| compound | symmetry | system | method | result | expt. |
|---|---|---|---|---|---|
| Fe4NiAl2 | R-3m | at 2 GPa | DFT (r2SCAN) | magnetic moment 1.3 μ_B/atom | - |
| ordered In0.625Al0.125Ga0.25P0.125As0.875 | Pm, monoclinic | (100) in-plane biaxial strain of -3% | hybrid DFT (HSE06) | maximum distance from Ga to its first-shell neighbors 2.480 Å; perpendicular strain ε⊥ along the (100) normal 2.099 % | - |
| Y3Ga2SnGe | Cm, monoclinic | - | r²SCAN+SOC | near-Fermi-level density of states (DOS, window half-width ≈ 0.2 eV) 0.541 states/eV per atom | - |
| La6InGa2 | P-62m, hexagonal | - | DFT (PBEsol) | atomic volume 30 Å3/atom | - |
| ordered Mg0.6Hg0.4Se0.4Te0.6 | Imm2, orthorhombic | - | DFT (PBEsol) | atomic volume 31 Å3/atom | - |
| Zr2Ta2C3 | C2/m, monoclinic | - | DFT (r2SCAN) | near-Fermi-level density of states (DOS, window half-width ≈ 0.2 eV) 0.298 states/eV per atom; shear modulus (VRH average) 136.3 GPa; isotropic Young's modulus in the Voigt–Reuss–Hill (VRH) scheme 340.5 GPa; Voigt-Reuss-Hill Poisson ratio ν_VRH 0.249; polycrystalline longitudinal sound velocity 6.323 km s⁻¹; S-wave velocity of the polycrystalline material 3.654 km s⁻¹ | - |
| Co2Pt2Ni | Imm2, orthorhombic | - | DFT (PBEsol) | near-Fermi-level density of states (DOS, window half-width ≈ 0.2 eV) 1.129 states/eV per atom; near-EF spin polarization -59.62 %; largest on-site spin moment 1.795 Bohr magnetons | - |
| K2MgCl2I2 | I4/mmm, tetragonal | at 2 GPa | MN12-SX | theoretical minimum direct band gap 5.094 eV; median optical transition energy 9.369 eV | - |
| Ga4Al3N3As4 | Imm2 | - | PET-OMat-S (machine-learned potential) | formation energy per atom -0.3 eV/atom | - |
| PdAsSe | P213, cubic | - | rSCAN | near-Fermi-level density of states (DOS, window half-width ≈ 0.4 eV) 0.428 states/eV per atom | - |
| W2Nb3Ni | Pmmm, orthorhombic | - | PET-OMat-S (machine-learned potential) | formation energy per atom 0.3 eV/atom | - |
| CaLa2IrO6 | R-3, rhombohedral | cell parameters taken from CaLa2CoO6 | DFT (PBEsol) | incompressibility 196 GPa | - |
| BaPb3 | R-3m, rhombohedral | - | DFT (r2SCAN) | unit-cell edge length a 7.393 Å; length of lattice vector c 26.11 Å; theoretical density 9.180 g cm⁻³; average nearest-neighbor distance 3.381 Å | a = 7.287, c = 25.77 Å (hR9), density = 9.62 g/cm³ (Mg3In type, single crystal, X-ray density, single-crystal X-ray diffraction) |
| Ta4C3P | R-3m | - | DFT (PBEsol) | near-Fermi-level density of states (DOS, window half-width ≈ 0.2 eV) 0.394 states/eV per atom | - |
| Mg2Y3 | P4/mmm | - | DFT (LDA) | near-Fermi-level density of states (DOS, window half-width ≈ 0.2 eV) 1.245 states/eV per atom | - |
| VMoP2 | P63/mmc, hexagonal | - | DFT (PBEsol) | near-Fermi-level density of states (DOS, window half-width ≈ 0.4 eV) 0.490 states/eV per atom | - |
| V3Cr3Ge2 | R32, rhombohedral | (0001) in-plane biaxial strain of -1.6% | DFT (PBEsol) | near-Fermi-level density of states (DOS, window half-width ≈ 0.2 eV) 0.469 states/eV per atom; total energy per atom referenced to zero strain 8.686 meV/atom; average in-plane stress (σxx + σyy)/2 (tensile > 0) -7.327 GPa | - |
| Cu6InGe | P4/mmm, tetragonal | - | DFT (r2SCAN) | atomic volume 13 Å3/atom | - |
| Co3Ir2Si5 | C2/m, monoclinic | uniaxially strained by -0.8% along [100] | DFT (PBEsol) | theoretical energy band gap 0.0 eV | - |
| Co4Ni3Al | P2/m, monoclinic | - | MACE-MPA-0 (machine-learned potential) | shear modulus (VRH average) 94.07 GPa; isotropic Young's modulus in the Voigt–Reuss–Hill (VRH) scheme 242.2 GPa; Voigt-Reuss-Hill Poisson ratio ν_VRH 0.287; polycrystalline longitudinal sound velocity 6.217 km s⁻¹; S-wave velocity of the polycrystalline material 3.397 km s⁻¹; elastic-constant Debye temperature TD 504.5 K | - |
| Y3SiN | Pm-3m, cubic | cell parameters taken from Y3GeN | PBEsol+SOC | theoretical energy band gap 0.0 eV | - |
| C6H4F4Br2As2 | P-1, triclinic | - | r²SCAN+D3(BJ)-ATM | softest optical mode frequency at q = 0 (negative if unstable) 28.51 1/cm; average high-frequency dielectric constant 2.982; directionally averaged long-wavelength refractive index 1.727 | - |
| Sc2W2BC2 | P1, triclinic | (001) in-plane biaxial strain of +1.6% | DFT (r2SCAN) | maximum distance from C to its first-shell neighbors 2.382 Å; perpendicular strain ε⊥ along the (001) normal -0.656 % | - |
| Ge5SiC4 | Cm | - | DFT (PBEsol) | near-Fermi-level density of states (DOS, window half-width ≈ 0.2 eV) 0.218 states/eV per atom | - |